Simulation summary

[harmonic transition-state theory on rev-vdW-DF2] the reaction Zn(C2H5)2* → Zn(C2H5)* + C2H5* on Mo(110) (remark: this method missed its lab check on barriers; the saddle has no imaginary mode on a rigid slab; it probably has a faster way to split): log10 k_fwd (s⁻¹) at 200 °C = 12.4, log10 k_fwd (s⁻¹) at 300 °C = 12.4, log10 k_fwd (s⁻¹) at 400 °C = 12.4, log10 of the reverse rate coefficient in s⁻¹ per surface site at 300 °C, for unit coverages of the reacting species = 5.2, log₁₀ of the surface reaction probability per collision from the gas phase at 300 °C = 0.0
[HISS] Cl interstitial in amorphous In-Ga-Zn-O (In:Ga:Zn = 1:1:2), EF = E_CBM, μ = ½E(Cl2) (remark: a learned potential made the glass; not checked against measurements): standard deviation of the defect formation energy across sites (q = -1) = 0.29 eV
[rev-vdW-DF2] the reaction Mo(NH)F5* → MoF5* + NH* on Mo/N-terminated β-Mo2N(001) (remark: this method puts whole depositions too far uphill): ΔE of reaction with adsorbates at infinite separation = -1.99 eV
[r2SCAN+rVV10] free-standing 2H-WSe2 monolayer with Re at the Se site (remark: a lower bound, as the guest's own compounds aren't counted; not checked against measurements): uncharged-defect formation energy (W-rich, μ_Re from bulk hcp Re) = 5.13 eV, uncharged-defect formation energy (Se-rich, μ_Re from bulk hcp Re) = 5.94 eV
[ωB97M-V//ωB97X-D3(BJ)] gas-phase dissociation HfCp(NMe2)3⁺ → Hf(NMe2)3 + Cp⁺ (remark: not checked against measurements): D(0 K) = 6.02 eV
[r²SCAN] low quartz (SiO2), Au_i center, charge-state-specific ground-state geometry (remark: a doubtful state; not checked against measurements): minimum eigenvalue of the elastic dipole tensor P(q = -1), electron chemical potential at the VBM (positive for a defect that expands the host) = 1.8 eV, P2 (principal elastic dipole components ordered P1 ≤ P2 ≤ P3, positive = expansive), q = -1, EF = E_VBM = 13.5 eV, highest principal component of the elastic dipole tensor, P_max (charge state -1, Fermi level at the valence band maximum, positive for expansion of the host) = 15.8 eV
[r2SCAN+rVV10//rev-vdW-DF2] Al(CH3) + H → Al + CH4 (all species adsorbed on Al-terminated RuAl(100)) (remark: the same calculation in rev-vdW-DF2 missed its lab check; a lower minimum lies just before the saddle): transition-state energy relative to the separately adsorbed reactants = 1.40 eV
[vdW-DF2] SiH(NMe2)3 adsorbed on bare cubic TaN(100), distorted, 0.65 intact molecules per nm² (remark: the same calculation in r2SCAN+rVV10 missed its lab check; the thin slab distorts; the surface is metastable, as it has a lower form): electronic adsorption energy ΔE_ads, exothermic negative = -1.37 eV
[scalar-relativistic ωB97M-V] He–Ru pair (neutral atoms, isolated), state: lowest found, energy reference: free atoms (remark: not checked against measurements): interatomic potential at 0.7 Å = 67.30 eV, interatomic potential at 0.8 Å = 40.66 eV, interatomic potential at 0.9 Å = 24.88 eV, interatomic potential at 1 Å = 15.20 eV, interatomic potential at 1.1 Å = 9.211 eV, interatomic potential at 1.2 Å = 5.544 eV
[r2SCAN+rVV10] polar Pca2₁ phase of HfO2 with 6.25 cat.% Al and compensating vacancies on 1.56% of O sites, (001) film, εxx = εyy = -2%, single SQS cell (Hf30Al2O63) (remark: not checked against measurements): lattice constant a = 5.118 angstrom, lattice constant b = 4.898 angstrom, cell length c = 5.094 angstrom
[HSE06 on r2SCAN+rVV10 geometries] Hf0.5Zr0.5O2 + 6.25 at.% Sc (cation basis), orthorhombic Pbca, antipolar, with 1.56% of O sites empty to balance the dopant charge, coherent with the (111) plane of the polar phase at -2% biaxial strain, in its own most stable orientation, one SQS supercell (Hf15Zr15Sc2O63) (remark: not checked against measurements): computed band gap (counting any defect levels) = 5.0 eV
[PBEsol] wurtzite GaN with Sb on 25% of the cation sites, stress-free, one quasi-random Ga36Sb12N48 cell, single domain (remark: not checked against measurements; the gap is narrow, which makes responses unsure; functionals disagree widely): piezoelectric stress coefficient e33 = -0.45 C/m²